DFT (r2SCAN) gives BaTlNaO$_{3}$ (space group C2/c, no. 15) a modulus of rigidity of 34 GPa and a Young's modulus of 90 GPa. DFT (r2SCAN) predicts that Cu$_{3}$YLa (space group Cmcm, no. 63) has a modulus of rigidity of 15 GPa and a Young's modulus of 41 GPa.